Crystal, Space group, System, Theory, Remark, Result
amorphous FeSi2, -, "melt-quenched, begun with parallel moments", r2SCAN on PBEsol geometries, "some moments ended antiparallel, which may not be the lowest order; this functional tends to overestimate metals' moments; a learned potential made the glass", mean size of an atom's magnetic moment 0.08 μB; largest size of an atom's magnetic moment 1.26 μB
Co, P63/mmc, "randomly placed interstitial O atoms, 6.2 per 100 lattice sites, begun with parallel moments", LDA on PBEsol geometries, -, average local moment magnitude 1.44 μB; maximum absolute atomic magnetic moment 1.68 μB
Os2Al3, I4/mmm, "disorder due to antisite defects, long-range order parameter 0.00, where 1 is ordered and 0 random, begun with parallel moments", r2SCAN on PBEsol geometries, "the lattice partly rebuilt itself on relaxing; a cell changed shape, which a film might not allow; this functional tends to overestimate metals' moments", average local moment magnitude 0.00 μB; maximum absolute atomic magnetic moment 0.17 μB
cobalt monosilicide, P213, "randomly distributed Si vacancies, 3.1 per 100 lattice sites, or 6% of the Si sites, begun with parallel moments", LDA on PBEsol geometries, -, average local moment magnitude 0.01 μB; maximum absolute atomic magnetic moment 0.51 μB
cobalt aluminide, Pm-3m, "randomly distributed Co_Al substitutional defects, 11.8 per 100 lattice sites, or 24% of the Al sites, begun with parallel moments", r2SCAN on PBEsol geometries, this functional tends to overestimate metals' moments, average local moment magnitude 0.72 μB; maximum absolute atomic magnetic moment 2.17 μB
amorphous Co80Si20, -, "melt-quenched, begun with parallel moments", DFT (PBEsol), a learned potential made the glass, mean size of an atom's magnetic moment 0.94 μB; largest size of an atom's magnetic moment 1.76 μB
vanadium trialuminide, I4/mmm, "random distribution of V on the Al sublattice, D022 structure, 6.2 per 100 lattice sites, or 8% of the Al sites, begun with parallel moments", DFT (PBEsol), -, average local moment magnitude 0.00 μB; maximum absolute atomic magnetic moment 0.15 μB